Simulation summary

When antipolar orthorhombic (Pbca) Hf0.25Zr0.75O2 with Sc on 6.25% of the cation sites and compensating vacancies on 1.56% of the O sites (stress-free, one quasi-random Zr23Hf7Sc2O63 cell) is calculated with r2SCAN+rVV10, the mean Bader charge of Sc is 2.11 e, the mean Bader charge of Zr is 2.69 e, the mean Bader charge of Hf is 2.72 e and the mean Bader charge of O is -1.35 e.
When Sc/P-codoped Hf₀.₅Zr₀.₅O₂ in the antipolar Pbca phase, 3.12 cation% Sc and 3.12 cation% P (stress-free, one quasi-random Hf15Zr15ScPO64 cell) is calculated with r2SCAN+rVV10, the mean Bader charge of Sc is 2.13 e, the mean Bader charge of Hf is 2.73 e, the mean Bader charge of Zr is 2.69 e, the mean Bader charge of P is 3.83 e and the mean Bader charge of O is -1.36 e.